First-principles data

formula & system & method & remark & result \\
\hline
bare Cu(111) & reaction HfCp(NMe2)3 → Hf(C5H5)(NMe2)2* + NMe2* (HfCp(NMe2)3 = (cyclopentadienyl)tris(dimethylamido)hafnium) at a full inhibitor layer of isopropanol (bound by iPrOH → C3H7O* + ½ H2; 3.4 per nm²), 1.48 nm² cell & optB88-vdW//r2SCAN+rVV10 & not checked against measurements; the inhibitors move aside, over an unknown barrier & transition-state energy (relative to the separated reactants) 1.55 eV; activation barrier (from the adsorbed state) 2.41 eV; shift of the transition-state energy by the inhibitor (inhibited less uninhibited surface, each at its best site) 1.94 eV; reaction energy (from the separated reactants to the adsorbed products) 1.28 eV \\
bare Ru(0001) & reaction Ru(tmm)(CO)3 → Ru(tmm)(CO)2* + CO* (Ru(tmm)(CO)3 = tricarbonyl(trimethylenemethane)ruthenium) at a full inhibitor layer of 1,2-ethanedithiol (bound by ethanedithiol → C2H5S2* + ½ H2; 3.2 per nm²), less one molecule per cell,, 1.57 nm² cell & optB88-vdW//r2SCAN+rVV10 & not checked against measurements; an unconfirmed saddle; other bonds change too & transition-state energy (relative to the separated reactants) -1.19 eV; activation barrier (from the adsorbed state) 1.23 eV; shift of the transition-state energy by the inhibitor (inhibited less uninhibited surface, each at its best site) 1.96 eV \\
Si$_{0.5}$Ge$_{0.5}$(100)-2×1 surface with one hydrogen atom bonded to each end of every dimer & reaction Si-H* + RuCp2 → Si-Ru(C5H5)* + CpH (with further changes of bonds; RuCp2 = bis(cyclopentadienyl)ruthenium), lateral cell area: 1.22 nm² & HSE06-D3(BJ)//r2SCAN+rVV10 & not checked against measurements; one random arrangement of the alloy; the gaseous product is hardly bound there & reaction energy (from the separated reactants to the adsorbed products) 0.91 eV \\
amorphous HfO$_{2}$ film surface with an areal OH density of 6.7/nm² & reaction MoCl5 → MoCl4* + Cl* at a full inhibitor layer of acetylacetone (enol) (bound by Hacac + OH* → C5H7O2* + H2O; 3.3 per nm²), lateral cell area: 1.19 nm² & rev-vdW-DF2//r2SCAN+rVV10 & not checked against measurements; one patch of a glass that a learned potential made; the top may be a constrained point on the way into the layer; the top of the way in, as none of the reaction's own was located & transition-state energy (relative to the separated reactants) 1.53 eV; shift of the transition-state energy by the inhibitor (inhibited less uninhibited surface, each at its best site) 3.69 eV \\
a-Si$_{3}$N$_{4}$ slab terminated by NH$_{2}$ (4.3 nm⁻²) and NH (4.3 nm⁻²) & reaction [C4H10O3Si]H* + MoCl5 → [C4H10O3Si]MoCl4* + HCl at a full inhibitor layer of butyltrihydroxysilane (bound by Si(nBu)(OH)3 + NH2* → SiC4H11O3* + NH3; 3.4 per nm²), at a gas pressure of 10 Pa, in a 1.16 nm² simulation cell & transition-state theory on optB88-vdW//r2SCAN+rVV10 & not checked against measurements; from a constrained structure, not a true saddle; its edge-sharing tetrahedra may be unusually reactive; its electronic state is in doubt; one patch of a glass that a learned potential made; the slab has a lower form; with estimated vibrations & log10 of the net rate per site in s⁻¹, ignoring competing reactions (250 °C) -3.7; log10 of the net rate per site in s⁻¹, ignoring competing reactions (400 °C) -3.3; log10 of the net rate per site in s⁻¹, ignoring competing reactions (550 °C) -3.1 \\
Mo native oxide, modeled as a-MoO$_{3}$ with 4.1 OH/nm² & reaction RuCp2 → Ru(C5H5)* + C5H5* (RuCp2 = bis(cyclopentadienyl)ruthenium), at a gas pressure of 10 Pa, in a 1.46 nm² simulation cell & transition-state theory on r2SCAN+rVV10 & this method missed its lab check on sticking probabilities; a higher saddle may lie on the way; a lower path may exist; a structure isn't fully relaxed; an electron probably moves on adsorption; one patch of a glass that a learned potential made; the adsorbed molecule is an ion; the path was followed in a higher electronic state; the product can fall back, so it assumes a further step that takes 1 s; the saddle covers only part of the step; with estimated vibrations & log10 of the net rate per site in s⁻¹, ignoring competing reactions (150 °C) -34.1; log10 of the net rate per site in s⁻¹, ignoring competing reactions (250 °C) -29.9; log10 of the net rate per site in s⁻¹, ignoring competing reactions (350 °C) -27.2; log10 of the net rate per site in s⁻¹, ignoring competing reactions (450 °C) -25.2 \\
bare W(110) & reaction [C2H6N]* + Hf(MeCp)2Me2 → Me* + [C2H6N]Hf(MeCp)2Me (Hf(MeCp)2Me2 = dimethylbis(methylcyclopentadienyl)hafnium) at a full inhibitor layer of bis(dimethylamino)dimethylsilane (bound by SiMe2(NMe2)2 → SiC4H12N* + C2H6N*; 1.3 per nm²), 1.48 nm² cell, gas at 10 Pa & transition-state theory on rev-vdW-DF2//r2SCAN+rVV10 & not checked against measurements; from a constrained structure, not a true saddle; with estimated vibrations & log10 of the rate constant of the reaction from the adsorbed state in s⁻¹ (250 °C) -13.8 \\
amorphous InGaZnO$_{4}$ film surface with an areal OH density of 6.9/nm² & reaction O-H* + HfCp(NMe2)3 → O-Hf(C5H5)(NMe2)2* + HNMe2 (HfCp(NMe2)3 = (cyclopentadienyl)tris(dimethylamido)hafnium), lateral cell area: 1.16 nm² & r2SCAN+rVV10 & not checked against measurements; one patch of a glass that a learned potential made; the slab has a lower form & reaction energy (from the separated reactants to the adsorbed products) -2.35 eV; reaction energy (from the separated reactants to the separated products) -1.77 eV; desorption energy of the gaseous product 0.58 eV \\
pristine Ta(110) & bis(ethylcyclopentadienyl)ruthenium adsorbed, lateral cell area: 1.23 nm² & r2SCAN+rVV10 & the adsorbed molecule has a nearly broken bond & shortest distance from the molecule's Ru to the surface's Ta 2.58 Å; shortest distance from the molecule's C to the surface's Ta 2.22 Å; elongation of the molecule's most stretched Ru-C bond on adsorption 110 %; net Bader charge of the adsorbed molecule -2.65 e \\
amorphous SiO$_{2}$ film surface with an areal OH density of 4.1/nm² & MoCl5 adsorbed on a full inhibitor layer of (dimethylamino)dimethyl(3,3,3-trifluoropropyl)silane (bound by SiMe2(C2H4CF3)(NMe2) + H* → SiC5H10F3* + C2H7N; 2.1 per nm²), less one molecule per cell,, lateral cell area: 1.45 nm² & rev-vdW-DF2//r2SCAN+rVV10 & not checked against measurements; one patch of a glass that a learned potential made; the slab has a lower form & molecular adsorption energy (negative if bound) -0.71 eV \\
TiN (100), bare & MoCl5 adsorbed on a full inhibitor layer of benzoic acid (bound by PhCOOH → C7H5O2* + ½ H2; 5.6 per nm²), less one molecule per cell,, lateral cell area: 1.78 nm² & rev-vdW-DF2//r2SCAN+rVV10 & not checked against measurements; the adsorbed precursor is ionized, so this holds only at about one per cell & molecular adsorption energy (negative if bound) -1.59 eV \\
amorphous Ta$_{2}$O$_{5}$ with 4.7 OH/nm² after Ru(chd)(CO)$_{3}$ → Ru(chd)(CO)$_{2}$* + CO & H2 adsorbed, lateral cell area: 1.27 nm² & HSE06-D3(BJ)//r2SCAN+rVV10 & not checked against measurements; one patch of a glass that a learned potential made; the precursor's own reaction is doubtful; the slab has a lower form & molecular adsorption energy (negative if bound) -0.12 eV \\
amorphous WO3 with 4.1 OH per nm² (a model of tungsten's native oxide), carrying the product of O-H* + Ru(dmpd)2 → O-Ru(dmpd)* + Hdmpd & reaction Ru(dmpd)* + H2 → RuH* + Hdmpd, lateral cell area: 1.46 nm² & r2SCAN+rVV10 & not checked against measurements; a structure isn't fully relaxed; one patch of a glass that a learned potential made; the precursor's own reaction is doubtful & reaction energy (from the separated reactants to the separated products) 3.47 eV; desorption energy of the gaseous product 3.85 eV \\
bare Mo(110) & reaction MoCl5 → MoCl4* + Cl* at a full inhibitor layer of hexanethiol (bound by HexSH → C6H13S* + ½ H2; 5.9 per nm²), 1.54 nm² cell & rev-vdW-DF2//r2SCAN+rVV10 & not checked against measurements; the inhibitors move aside, over an unknown barrier; the top may be a constrained point on the way into the layer & transition-state energy (relative to the separated reactants) 1.60 eV \\
4H-SiC(0001), with one OH on each top Si atom & bis(ethylbenzene)molybdenum adsorbed, 0.98 nm² cell & transition-state theory on r2SCAN+rVV10 & not checked against measurements; an electron probably moves on adsorption; on the hexagonally stacked one of this polytype's two terraces & Arrhenius activation energy of molecular desorption (250 °C) 0.80 eV; log10 of the prefactor of molecular desorption in s⁻¹ (250 °C) 18.1; log10 of the rate constant of molecular desorption in s⁻¹ (150 °C) 8.6; log10 of the rate constant of molecular desorption in s⁻¹ (250 °C) 10.4; log10 of the rate constant of molecular desorption in s⁻¹ (350 °C) 11.6; log10 of the rate constant of molecular desorption in s⁻¹ (450 °C) 12.5 \\
amorphous-like RuO$_{2}$ layer on Ru(0001) with 3.8 surface OH per nm² (modelling Ru's native oxide) & reaction [C6H5N]H* + Ru(EtCp)2 → [C6H5N]Ru(EtCp)* + EtCpH (Ru(EtCp)2 = bis(ethylcyclopentadienyl)ruthenium) at a full inhibitor layer of aniline (bound by aniline + OH* → C6H6N* + H2O; 3.8 per nm²), less one molecule per cell,, at a gas pressure of 10 Pa, in a 1.57 nm² simulation cell & transition-state theory on optB88-vdW//r2SCAN+rVV10 & not checked against measurements; its electronic state is in doubt; one patch of a glass that a learned potential made; with estimated vibrations & log10 of the net rate per site in s⁻¹, ignoring competing reactions (150 °C) -24.6; log10 of the net rate per site in s⁻¹, ignoring competing reactions (250 °C) -17.7; log10 of the net rate per site in s⁻¹, ignoring competing reactions (350 °C) -14.8 \\
a-Si$_{2}$N$_{2}$O (NH$_{2}$: 1.7 nm⁻², OH: 3.4 nm⁻², NH: 3.4 nm⁻²) & reaction O-H* + Hf(MeCp)2Me(OMe) → O-Hf(MeCp)2(OMe)* + CH4 (Hf(MeCp)2Me(OMe) = methoxo(methyl)bis(methylcyclopentadienyl)hafnium), at a gas pressure of 10 Pa, in a 1.18 nm² simulation cell & transition-state theory on ωB97M-V//r2SCAN+rVV10 & r2SCAN+rVV10 missed its lab check on sticking probabilities; its edge-sharing tetrahedra may be unusually reactive; one patch of a glass that a learned potential made; the slab has a lower form; with estimated vibrations & log10 of the rate constant of the reaction from the adsorbed state in s⁻¹ (250 °C) 1.5 \\
wz-CoO(0001) with 5.7 bridging OH nm⁻², as a model of the native oxide on cobalt & tricarbonyl(trimethylenemethane)ruthenium adsorbed on a full inhibitor layer of (dimethylamino)trimethylsilane (bound by SiMe3(NMe2) + H* → SiC3H9* + C2H7N; 2.8 per nm²), at a gas pressure of 10 Pa, in a 1.40 nm² simulation cell & transition-state theory on optB88-vdW//r2SCAN+rVV10 & not checked against measurements; this method nearly closes the oxide's gap; with estimated vibrations & log10 of the equilibrium fractional coverage by the intact molecule, ignoring reactions (250 °C) -9.6 \\
H-passivated Si(110) with a single H bonded to every outermost Si atom & methoxo(methyl)bis(methylcyclopentadienyl)hafnium adsorbed, at a gas pressure of 10 Pa, in a 1.25 nm² simulation cell & transition-state theory on rev-vdW-DF2//r2SCAN+rVV10 & not checked against measurements & log10 of the equilibrium fractional coverage by the intact molecule, ignoring reactions (250 °C) -9.5 \\